Calculated properties

Compound & System & Functional & Si-Si distance at the transition state (a bond that the reaction forms) [Å] & H-H distance at the transition state (a bond that the reaction forms) [Å] & Si-H distance at the transition state (a bond that the reaction breaks, shorter of two) [Å] & Si-H distance at the transition state (a bond that the reaction breaks, longer of two) [Å] & Transition-state ν_imag (lower bound) [1/cm] \\
\hline
hydrogen-terminated Si(001)-2×1 surface & reaction SiH3CH3(g) + H* → SiH2CH3* + H2(g) (exchange with a surface group; the two bonds swap partners) at a surface Si atom, 2.36 nm² cell & r²SCAN+rVV10 & 2.65 & 1.13 & 1.70 & 1.88 & 1339 \\